Calculated properties

DFT-r2SCAN gives Bi at the Σ7 (321)[-111] symmetric tilt grain boundary in fcc Au (substituting for Au 1.4 Å from the boundary plane, one solute atom per 0.95 nm²) (remark: this method missed its lab check) a segregation energy from a substitutional site in bulk Au (negative if bound) of -0.61 eV.